| Formula | Symmetry | System | Method | Closest iridium–arsenic distance, charge state 0 [Å] | Ir displacement from the ideal lattice site, charge state 0 [Å] | Closest iridium–arsenic distance, charge state -1 [Å] | Ir displacement from the ideal lattice site, charge state -1 [Å] |
|---|---|---|---|---|---|---|---|
| cubic BAs | F-43m | Ir on B's site | DFT-r2SCAN | 2.25 | 0.26 | 2.25 | 0.26 |